The (100) surface of RuCo2Ni2 [C2/m] (10.8 Å film) was studied in r2SCAN meta-GGA, where its density of electronic states g(E) within roughly 0.2 eV on either side of the Fermi level equals 1.061 states/eV per atom, its spin polarization ratio near the Fermi energy equals -51.44 % and its maximum site-projected spin moment equals 1.940 μ_B.
Within r2SCAN meta-GGA, a (10-10)-oriented Ta<sub>2</sub>PdAl<sub>3</sub> surface [No. 194] (4.5 Å thick) is found to have a density of electronic states g(E) within roughly 0.2 eV on either side of the Fermi level of 0.864 states/eV per atom.
Within DFT-LDA, a (110)-oriented HfTiTaPd surface [No. 99] (11.4 Å thick) is found to have a density of electronic states g(E) within roughly 0.2 eV on either side of the Fermi level of 1.181 states/eV per atom.
Within r2SCAN meta-GGA, a (311)-oriented L12 PtNi<sub>3</sub> surface (4.3 Å thick) is found to have a density of electronic states g(E) within roughly 0.2 eV on either side of the Fermi level of 0.776 states/eV per atom, a spin polarization ratio near the Fermi energy of -57.94 % and a maximum site-projected spin moment of 1.031 μ_B.
LaYPd2In4 [Amm2] was studied in r²SCAN+D3(BJ)-ATM, where its density of electronic states g(E) within roughly 0.2 eV on either side of the Fermi level equals 0.570 states/eV per atom.
A thin (001)-oriented layer of FeRh<sub>2</sub>Al<sub>8</sub> (~11 Å thick, indexed on the ordered crystal's axes, outermost Al replaced by In) was studied in vdW-DF-C09, where its density of electronic states g(E) within roughly 0.2 eV on either side of the Fermi level equals 0.376 states/eV per atom.
The (100) surface of Ti3Ta [Imm2] (4.2 Å film) was studied in HSE06 hybrid DFT, where its density of electronic states g(E) within roughly 0.2 eV on either side of the Fermi level equals 0.442 states/eV per atom.
Within optB86b-vdW, the (101) surface of Hf2Rh2Au [P4/mbm] (10.3 Å film) (remark: doubtful) is found to have a density of electronic states g(E) within roughly 0.2 eV on either side of the Fermi level of 0.640 states/eV per atom.
a (110)-oriented Y<sub>2</sub>RhPd surface [No. 225] (4.8 Å thick) was studied in DFT (PBEsol) (remark: doubtful), where its density of electronic states g(E) within roughly 0.2 eV on either side of the Fermi level equals 0.522 states/eV per atom.
a (11-20)-oriented Zr<sub>2</sub>W<sub>2</sub>C<sub>3</sub> surface [No. 166] (6.3 Å thick) was studied in HSE12s, where its density of electronic states g(E) within roughly 0.2 eV on either side of the Fermi level equals 0.435 states/eV per atom.
A (100) slab of Ni2TbSi2 [I4/mmm] (5.9 Å thin film) was studied in DFT (PBEsol), where its density of electronic states g(E) within roughly 0.2 eV on either side of the Fermi level equals 1.835 states/eV per atom, its spin polarization ratio near the Fermi energy equals -70.11 % and its maximum site-projected spin moment equals 5.914 μ_B.
Within DFT (PBEsol), a thin (0001)-oriented layer of TiZn<sub>3</sub> (~8 Å thick, outermost Zn replaced by Pt) is found to have a density of electronic states g(E) within roughly 0.2 eV on either side of the Fermi level of 0.635 states/eV per atom.
The (010) surface of HfZr2MoC4 [C2/m] (4.8 Å film) was studied in DFT (PBEsol), where its density of electronic states g(E) within roughly 0.2 eV on either side of the Fermi level equals 0.424 states/eV per atom.
Within HSE06 hybrid DFT, a thin (11-20)-oriented layer of La<sub>4</sub>N<sub>2</sub>O (~9 Å thick, indexed on the ordered crystal's axes, outermost La replaced by Gd) is found to have a density of electronic states g(E) within roughly 0.2 eV on either side of the Fermi level of 0.320 states/eV per atom, a spin polarization ratio near the Fermi energy of 20.56 % and a maximum site-projected spin moment of 7.003 μ_B.
a (10-11)-oriented hexagonal TiB<sub>2</sub> surface (8.1 Å thick) was studied in HSE06 hybrid DFT, where its density of electronic states g(E) within roughly 0.2 eV on either side of the Fermi level equals 0.140 states/eV per atom.
Sc3Te2Se2 [C2/m] was studied in r²SCAN+SOC, where its density of electronic states g(E) within roughly 0.2 eV on either side of the Fermi level equals 0.341 states/eV per atom.